compound	symmetry	functional	result
ordered Sr0.5Ca0.5MgSn	P-3m1	DFT (r2SCAN)	wavelength of the reflectance dip 410 nm; reflectance at the dip 50 %
Na2MnPuS4	P2/m	DFT (r2SCAN)	mean Bader basin volume V_Bader of Na 9.2 Å³; mean Bader basin volume V_Bader of Mn 12.1 Å³; mean Bader basin volume V_Bader of Pu 18.5 Å³; mean Bader basin volume V_Bader of S 30.4 Å³
AcCu2GeSi	I4mm	DFT (r2SCAN)	worst-axis ρ0λ 16.6 ×10⁻¹⁶ Ω m²
Pd3CuTe	P21/m	DFT (r2SCAN)	minimum Pd–Cu interatomic distance 2.59 Å; minimum Pd–Te interatomic distance 2.72 Å
LaRh2As2	P4/nmm	DFT (r2SCAN)	fractional change in magnetic moment per fractional change in volume 3.67; modulus of hydrostatic compression 140 GPa
La6FeBi2	Fm-3m	r2SCAN+rVV10	heat of formation -0.53 eV per atom
Pt4B	R-3m	DFT (r2SCAN)	bulk modulus K 244 GPa
Ca3Cu4	Cmcm	DFT (r2SCAN)	intensity reflection coefficient at 450 nm 55 %; intensity reflection coefficient at 550 nm 69 %; intensity reflection coefficient at 633 nm 72 %; intensity reflection coefficient at 650 nm 73 %